Calculations on a neutral boron vacancy (VB) in calcite-type GaBO3 (supercell of 40 atoms) with DFT-PBEsol yield an average outward displacement of the defect's nearest neighbors of 0.037 angstrom and a largest displacement of a host atom of 0.040 angstrom.

With DFT (LDA), we obtain for Ba2SO (P4/mmm) a calculated VBM–CBM gap of 1.50 eV.

With RPBE, we obtain for ordered Cs0.5Rb0.5H (R-3m) (remark: doubtful) an effective mass of electrons of 0.50 m₀.

With revPBE, we obtain for TiBiFe2O6 (R3) (remark: not the ground state) a total magnetic moment per atom of 0.90 μB per atom.

With vdW-DF, we obtain for a (010)-oriented surface of PtPdSi2 (Pmn2_1) (slab thickness = 11.1 Å) a density of states within about 0.2 eV of the Fermi energy of 0.362 states/eV per atom.

With PET-MAD-S 1.6 (machine-learned potential), we obtain for Ga6N5As (P3m1) a ΔHf of -0.46 eV/atom.

Calculations on a nanosheet of α-PbO (layer count 2) with DFT-PBEsol yield an electron affinity (EA) of 2.35 eV.

Calculations on a (11-20)-oriented surface of rhombohedral GeTe (slab thickness = 16.6 Å) with DFT-PBEsol yield a mean nearest-neighbor separation of 2.791 angstrom, a film thickness (nucleus to nucleus) of 14.77 angstrom and a min. internuclear distance of 2.771 angstrom.

With GFN1-xTB (tight binding), we obtain for GeSi2N4 (Imma) a V/N of 9.4 Å3/atom.

With DFT (r2SCAN), we obtain for a (100)-oriented surface of ordered NiGe0.5Si0.5 (P2_1) (slab thickness = 9.2 Å) (remark: doubtful: it includes the strain energy of another functional's geometry) a surface formation energy of 0.59 J/m^2.

Calculations on a nanosheet of ordered Sb2Se1.5Te1.5 (Pm) (layer number N = 1) with PBE+D3(BJ) (remark: doubtful) yield an electron affinity (EA) of 4.17 eV.

Calculations on a nanosheet of TiSTe (P3m1) (layer count 3) with DFT-PBEsol (remark: doubtful) yield a density of states within about 0.2 eV of the Fermi energy of 0.406 states/eV per atom.